Within r²SCAN, SrCaP₄ [C2, No. 5] (under an applied pressure of 2 GPa) is found to have a longest distance from Ca to its first shell of neighbours of 3.146 Å and a change in volume of -4.409 %.